First-principles data

Task: estimate the r2SCAN meta-GGA result for monoclinic Sc4SbTe3S (Cm, monoclinic).
Answer: mean Te–neighbor distance (4 nearest neighbors) 2.915 Å and mean S–neighbor distance (4 nearest neighbors) 2.690 Å

Q: What does r²SCAN+rVV10 give for Al substituting for Sn in SnGe5Si2 (I-4) (1 in 5)?
A: The substitution energy E_sub is 0.13 eV.

Task: estimate the PBEsol+DMFT result for rhombohedral FeCuBi2O6 (R3, rhombohedral) (remark: not the ground state).
Answer: largest paramagnetic-state d-shell local moment at long times 4.008 μB and largest instantaneous d-shell magnetic moment 4.142 μB

Q: What does r2SCAN meta-GGA give for cubic ordered TiMn4Al0.75Ga0.25 (P-43m, cubic)?
A: The cell volume per atom is 12.1 Å³/atom.

Q: What does r2SCAN meta-GGA give for the (110) facet of tetragonal CrRh4 (I4/m, tetragonal) (12.6 Å thick film) (remark: doubtful: it includes the strain energy of another functional's geometry)?
A: The surface energy per unit area is 2.73 J m⁻².

Task: estimate the DFT (PBEsol) result for a tellurium-on-arsenic substitution in rhombohedral K4BeAs2 (R-3m, rhombohedral) (1/8 substitution).
Answer: substitution energy E_sub -0.08 eV

Task: estimate the DFT (PBEsol) result for a titanium-on-bismuth substitution in orthorhombic LaBiAl2O6 (Imm2, orthorhombic) (1/4 substitution).
Answer: cell spin magnetic moment 1 μB and maximum local spin moment 0.675 μB

Task: estimate the HSE06 hybrid DFT result for a magnesium-on-zirconium substitution in 1T-ZrTe2 (1/9 substitution) (remark: doubtful: it includes the strain energy of another functional's geometry).
Answer: substitution energy E_sub 2.27 eV